With r2SCAN meta-GGA, we obtain for HfPd2Te3Se3 [P3m1] (using the PtPd2Te3Se3 cell parameters) an electronic DOS in a window of about ±0.2 eV centered on the Fermi energy of 0.468 states/eV per atom.